DFT results

When the band of the O-H stretch of weakly hydrogen-bonded OH bonded to Mg and Si (one mode per cell) at the reacting site after the step Mg-O-H* + HfCl4 → Mg-O-HfCl3* + HCl (earlier: MgCp2 binds at O-H and loses Cp as CpH, then H2O replaces the grafted group's Cp with OH, releasing CpH) on α-cristobalite SiO2(101) surface with 4.9 single silanol groups per nm² (1.6 nm² cell) is calculated with PBEsol (remark: the product may have lower forms), the bond length averaged over the stretching bonds is 0.995 Å.
When the band of the Mo-O stretch of O bonded to three Hf and Mo (mixed with the symmetric Mo-F stretch of F bonded to Hf and Mo; one mode per cell) at the reacting site after the step O-H* + MoF6 → O-MoF5* + HF on OH-covered monoclinic HfO2(-111) (2.3 terminal OH nm⁻², 2.3 bridging OH nm⁻²) (1.3 nm² cell) is calculated with r2SCAN+rVV10 (remark: other bonds also changed, which the equation doesn't show; the product may have lower forms), the bond length averaged over the stretching bonds is 2.029 Å, the Cartesian IFC between the bonded atoms in the bond direction is 6.4 eV/Å² and the contribution of the assigned motion to the band is 47 %.
When the band of the O-H stretch of weakly hydrogen-bonded OH bonded to Si (mixed with the O-H stretch of OH bonded to Si; one mode per cell) at the reacting site after the step O-H* + SiMe3(NMe2) → O-SiMe3* + HNMe2 on Si(111) with each topmost Si atom capped by a single OH group (1.2 nm² cell) is calculated with rev-vdW-DF2 (remark: an idealized termination; the product may have lower forms), the bond length averaged over the stretching bonds is 0.975 Å.